According to binary-encounter-Bethe (BEB) theory on G0W0 levels//ωB97X-D3(BJ), gaseous InCl2(Me-amd) (name: dichloro(N,N'-dimethylacetamidinato)indium) (remark: not checked against measurements) has a σ_ion (total, electron impact, 70 eV) of 25.9 Å², a σ_ion (total, electron impact, 100 eV) of 25.3 Å², a σ_ion (total, electron impact, 200 eV) of 20.2 Å², a σ_ion (total, electron impact, 500 eV) of 12.0 Å² and a σ_ion (total, electron impact, 1000 eV) of 7.33 Å².
According to r²SCAN+rVV10 on rev-vdW-DF2 geometries, an ordered monolayer of the thiol C10H5F17S (R-SH → RS* + ½ H2, R = 1H,1H,2H,2H-perfluorodecyl) on bare WC(0001), ending in W (2.73 molecules per nm², 1 per cell) (remark: not checked against measurements) has a monolayer formation energy per molecule from the uncoated substrate and the vapor (negative values favorable) of -3.56 eV and a substrate work function before coating of 5.15 eV.